DFT results

[r2SCAN+rVV10 with independent particles and G0W0's gap] Cs₂SCl₅ [P4/mmm], gap: G0W0, wavelength: 589, thickness: 500: spread of the onset of absorption between polarisations = 0.34 eV, absorption coefficient at 589 nm = 0.00 per μm, limiting solar efficiency of a film 500 nm thick = 7.7 %, electronic permittivity by independent particles = 4.19
[r2SCAN+rVV10 with independent particles and HSE06's gap] BaSi₂Se₅ [Pnma]: spread of the onset of absorption between polarisations = 0.29 eV, absorption coefficient at 589 nm = 0.00 per μm
[r2SCAN+rVV10 with independent particles and HSE06's gap] Li₁₁Si₆As₅Te₂₂ [C2], gap: HSE06, wavelength: 589, thickness: 30: spread of the onset of absorption between polarisations = 0.02 eV, absorption coefficient at 589 nm = 24.30 per μm, limiting solar efficiency of a film 30 nm thick = 17.2 %, electronic permittivity by independent particles = 12.96
[r2SCAN+D4 with independent particles and HSE06's gap] 1T-TiS2 [P-3m1]: spread of the onset of absorption between polarisations = 0.32 eV
[an independent-particle absorption spectrum (r2SCAN, shifted to HSE06's gap)] AlBO₃ [R-3c]: spread of the onset of absorption between polarisations = 0.67 eV, absorption coefficient at 589 nm = 0.00 per μm, birefringence at 589 nm = 0.023, computed height of the onset of absorption above the band gap = 0.05 eV
[r2SCAN with independent particles and r2SCAN's gap] SrRe2O8 [P4/nnc], gap: own, wavelength: 589, thickness: 500: spread of the onset of absorption between polarisations = 0.13 eV, absorption coefficient at 589 nm = 0.00 per μm, limiting solar efficiency of a film 500 nm thick = 0.0 %, electronic permittivity by independent particles = 3.36, Abbe number = 20.3
[r2SCAN+rVV10 with independent particles and HSE06's gap] ordered LiBr₀.₇₅Cl₀.₂₅ [Pm-3m], gap: HSE06, wavelength: 193, thickness: 500: spread of the onset of absorption between polarisations = 0.00 eV, absorption coefficient at 193 nm = 0.00 per μm, electronic permittivity by independent particles = 3.26, Abbe number = 41.1
[r2SCAN+rVV10 with independent particles and G0W0's gap] LiBaP [P4/nmm], gap: G0W0, wavelength: 589, thickness: 100: spread of the onset of absorption between polarisations = 0.44 eV, absorption coefficient at 589 nm = 5.72 per μm, limiting solar efficiency of a film 100 nm thick = 20.9 %, electronic permittivity by independent particles = 8.22